Calculated properties

DFT-r2SCAN run on tetragonal zirconium oxide ZrO2 (P4_2/nmc), Cl at the O position finished: shortest Cl–Zr separation, defect charge -1 = 2.39 Å, displacement of Cl from the lattice site in charge state -1 = 0.33 Å